First-principles data

(2,4-dimethylpentadienyl)(ethylcyclopentadienyl)ruthenium adsorbed on bare RuO2(110), undissociated, 0.85 molecules/nm² by rev-vdW-DF2 (remark: partly dissociated, with a bond stretched by over 18%) -> shortest adsorbate–surface Ru–O distance 2.11 Å